{"formula": "Mo3Rh3Pd2", "sg": "Immm, no. 71", "xc": "r2SCAN meta-GGA", "mean atoms-in-molecules (AIM) charge on Mo [e]": 0.79, "mean atoms-in-molecules (AIM) charge on Rh [e]": -0.54, "mean atoms-in-molecules (AIM) charge on Pd [e]": -0.36}
{"formula": "Mg5Ir6Si", "sg": "Immm, no. 71", "xc": "r2SCAN meta-GGA", "mean atoms-in-molecules (AIM) charge on Mg [e]": 1.62, "mean atoms-in-molecules (AIM) charge on Ir [e]": -1.54, "mean atoms-in-molecules (AIM) charge on Si [e]": 1.14}
{"formula": "Mg3CuSi2", "sg": "Pnma, no. 62", "xc": "r2SCAN meta-GGA", "mean atoms-in-molecules (AIM) charge on Mg [e]": 1.58, "mean atoms-in-molecules (AIM) charge on Cu [e]": -1.11, "mean atoms-in-molecules (AIM) charge on Si [e]": -1.81}
{"formula": "Rb5AgAs2", "sg": "P63/mmc, no. 194", "xc": "r2SCAN+rVV10", "mean atoms-in-molecules (AIM) charge on Rb [e]": 0.70, "mean atoms-in-molecules (AIM) charge on Ag [e]": -0.43, "mean atoms-in-molecules (AIM) charge on As [e]": -1.53}
{"formula": "Ho2CoIn8", "sg": "P4/mmm, no. 123", "xc": "r2SCAN meta-GGA", "mean atoms-in-molecules (AIM) charge on Ho [e]": 1.36, "mean atoms-in-molecules (AIM) charge on Co [e]": -0.48, "mean atoms-in-molecules (AIM) charge on In [e]": -0.28}
{"formula": "SrGeIrO6", "sg": "P-31c, no. 163", "xc": "r2SCAN meta-GGA", "mean atoms-in-molecules (AIM) charge on Sr [e]": 1.71, "mean atoms-in-molecules (AIM) charge on Ge [e]": 2.51, "mean atoms-in-molecules (AIM) charge on Ir [e]": 2.27, "mean atoms-in-molecules (AIM) charge on O [e]": -1.08}
{"formula": "La7Ru2Ga2", "sg": "Imm2, no. 44", "xc": "r2SCAN meta-GGA", "mean atoms-in-molecules (AIM) charge on La [e]": 1.02, "mean atoms-in-molecules (AIM) charge on Ru [e]": -1.84, "mean atoms-in-molecules (AIM) charge on Ga [e]": -1.75}
{"formula": "AcMg2TaN4", "sg": "Pmn21", "xc": "r2SCAN meta-GGA", "mean atoms-in-molecules (AIM) charge on Mg [e]": 1.69, "mean atoms-in-molecules (AIM) charge on Ac [e]": 2.04, "mean atoms-in-molecules (AIM) charge on Ta [e]": 2.42, "mean atoms-in-molecules (AIM) charge on N [e]": -1.96}
{"formula": "Sr3Ca4Sn3N2", "sg": "Cmmm", "xc": "r2SCAN meta-GGA", "mean atoms-in-molecules (AIM) charge on Sr [e]": 1.30, "mean atoms-in-molecules (AIM) charge on Ca [e]": 1.37, "mean atoms-in-molecules (AIM) charge on Sn [e]": -1.75, "mean atoms-in-molecules (AIM) charge on N [e]": -2.06}
{"formula": "SrAgTe2Se4", "sg": "I-42m", "xc": "r2SCAN+rVV10", "mean atoms-in-molecules (AIM) charge on Ag [e]": 0.30, "mean atoms-in-molecules (AIM) charge on Sr [e]": 1.55, "mean atoms-in-molecules (AIM) charge on Te [e]": 0.44, "mean atoms-in-molecules (AIM) charge on Se [e]": -0.68}
{"formula": "Ba2MgPtO6", "sg": "Fm-3m, no. 225", "xc": "r2SCAN meta-GGA", "mean atoms-in-molecules (AIM) charge on Ba [e]": 1.59, "mean atoms-in-molecules (AIM) charge on Mg [e]": 1.77, "mean atoms-in-molecules (AIM) charge on Pt [e]": 1.94, "mean atoms-in-molecules (AIM) charge on O [e]": -1.15}
{"formula": "La2YTe4", "sg": "Imma, no. 74", "xc": "r2SCAN+rVV10", "mean atoms-in-molecules (AIM) charge on La [e]": 1.64, "mean atoms-in-molecules (AIM) charge on Y [e]": 1.79, "mean atoms-in-molecules (AIM) charge on Te [e]": -1.27}
{"formula": "Ti2NbAlC", "sg": "P4/mmm, no. 123", "xc": "r2SCAN meta-GGA", "mean atoms-in-molecules (AIM) charge on Ti [e]": 1.25, "mean atoms-in-molecules (AIM) charge on Nb [e]": 0.55, "mean atoms-in-molecules (AIM) charge on Al [e]": -0.85, "mean atoms-in-molecules (AIM) charge on C [e]": -2.21}
{"formula": "CaAgF3", "sg": "Pnma, no. 62", "xc": "r2SCAN meta-GGA", "mean atoms-in-molecules (AIM) charge on Ag [e]": 0.76, "mean atoms-in-molecules (AIM) charge on Ca [e]": 1.67, "mean atoms-in-molecules (AIM) charge on F [e]": -0.81}
{"formula": "YMg4Ru", "sg": "Cmmm, no. 65", "xc": "r2SCAN meta-GGA", "mean atoms-in-molecules (AIM) charge on Y [e]": 1.48, "mean atoms-in-molecules (AIM) charge on Mg [e]": 0.58, "mean atoms-in-molecules (AIM) charge on Ru [e]": -3.79}
{"formula": "La2YIr", "sg": "Pnma, no. 62", "xc": "r2SCAN meta-GGA", "mean atoms-in-molecules (AIM) charge on La [e]": 0.75, "mean atoms-in-molecules (AIM) charge on Y [e]": 1.02, "mean atoms-in-molecules (AIM) charge on Ir [e]": -2.51}